First-principles data

Within r2SCAN+rVV10, a Cl atom (bonded to Mo, and to 2 Mo of the surface) of intact adsorbed MoOCl4 on Mo(110) surface with a 1/2 ML (2×1) oxygen overlayer in threefold sites (surface coverage 0.89 nm⁻²) (remark: partly dissociated, with a bond stretched by over 18%; at best metastable, as a reacted form is lower) is found to have a Cl-Mo bond distance of 2.76 angstrom, a distance from Cl to the nearest surface Mo atom of 2.50 angstrom, a distance from Cl to the farthest surface Mo atom bonded to it of 2.57 angstrom and a vertical offset Δz from the highest non-H atom of the pre-adsorption surface of 1.0 angstrom.
Within r2SCAN+rVV10, a Cl atom (bonded to Mo, and to Si of the surface) of intact adsorbed MoOCl4 on Si(100)-(2×1):H with H–Si–Si–H dimers (surface coverage 0.85 nm⁻²) (remark: partly dissociated, with a bond stretched by over 18%; at best metastable, as a reacted form is lower; a bond of the surface opens) is found to have a Cl-Mo bond distance of 2.74 angstrom, a Cl–Si bond length to the surface of 2.15 angstrom and a vertical offset Δz from the highest non-H atom of the pre-adsorption surface of 1.9 angstrom.